With HSE06, we obtain for the CaBiRuO6 (2-1-12) surface in P-31c, no. 163 (outermost layer O, subsurface a half-occupied layer of CaO2 and O, from the bulk band edges) an electron affinity of 5.0 eV.